Simulation summary

According to DFT (PBEsol), SrGeBr₆ (R3̄m) (remark: without LO-TO splitting) has a maximum zone-center phonon frequency (no LO-TO splitting) of 220 cm^-1.

According to r2SCAN meta-GGA, AlNi₂Pt₃ (Cmmm) (remark: doubtful: the result may have an error that comes from the set-up or the analysis; without LO-TO splitting) has a maximum zone-center phonon frequency (no LO-TO splitting) of 333 cm^-1.

At the r2SCAN meta-GGA level, NiFeY₂Ge₄ (Amm2) (remark: without LO-TO splitting) shows a maximum zone-center phonon frequency (no LO-TO splitting) of 327 cm^-1.

At the MACE-MPA-0 (machine-learned potential) level, ZnCdLa₂P₂O₂ (P4̄m2) (remark: without LO-TO splitting) shows a maximum zone-center phonon frequency (no LO-TO splitting) of 445 cm^-1.

At the PET-OMAD-S (machine-learned potential) level, HgPbSe₂ (P3̄m1) (remark: without LO-TO splitting) shows a maximum zone-center phonon frequency (no LO-TO splitting) of 139 cm^-1.

At the SevenNet-l3i5 (machine-learned potential) level, Ni₃Pd₃Pt₂ (Pmmm) (remark: without LO-TO splitting) shows a maximum zone-center phonon frequency (no LO-TO splitting) of 240 cm^-1.

At the r2SCAN+D3(BJ) level, AlInTeSe₂ (Cm) (remark: without LO-TO splitting) shows a maximum zone-center phonon frequency (no LO-TO splitting) of 392 cm^-1.

According to AM05, Sn3SeTe2 (P-3m1) (+1% uniaxial strain along [0001]) (remark: without LO-TO splitting) has a maximum zone-center phonon frequency (no LO-TO splitting) of 143 cm^-1.

According to PET-OMat-S (machine-learned potential), Mn₄Nb₂GeSi (P4/mmm) (remark: without LO-TO splitting) has a maximum zone-center phonon frequency (no LO-TO splitting) of 352 cm^-1.

At the DFT (PBEsol) level, AgNiY (Pmma) (remark: without LO-TO splitting) shows a maximum zone-center phonon frequency (no LO-TO splitting) of 237 cm^-1.

At the SOGGA level, Pb7SnS8 (Fm-3m) (remark: without LO-TO splitting) shows a maximum zone-center phonon frequency (no LO-TO splitting) of 238 cm^-1.

According to SevenNet-l3i5 (machine-learned potential), Zr₂PbBaO₆ (Amm2) (remark: without LO-TO splitting) has a maximum zone-center phonon frequency (no LO-TO splitting) of 733 cm^-1.

According to MACE-MPA-0+D3(BJ) (machine-learned potential), Ag₂Ba₂O₂Se (Immm) (remark: without LO-TO splitting) has a maximum zone-center phonon frequency (no LO-TO splitting) of 285 cm^-1.

According to PET-OMat-S (machine-learned potential), InLa₅Se₄ (I4/m) (remark: without LO-TO splitting) has a maximum zone-center phonon frequency (no LO-TO splitting) of 165 cm^-1.

According to MACE-MPA-0 (machine-learned potential), ZnCoHfSc (P4mm) (remark: without LO-TO splitting) has a maximum zone-center phonon frequency (no LO-TO splitting) of 191 cm^-1.

According to DFT (PBEsol), a 2D sheet of ZrS₂ (on the lattice of SnS2) (remark: without LO-TO splitting) has a maximum zone-center phonon frequency (no LO-TO splitting) of 340 cm^-1.